DFT results

At the DFT (r2SCAN) level, tetragonal Mn2Ru3Pt2Ni3 (P4/mmm) (remark: doubtful; without LO-TO splitting) shows a maximum zone-center phonon frequency (no LO-TO splitting) of 255 cm-1.
At the SevenNet-0 (machine-learned potential) level, Mn2Ni9Sb (P4/mmm) (remark: without LO-TO splitting) shows a maximum zone-center phonon frequency (no LO-TO splitting) of 243 cm-1.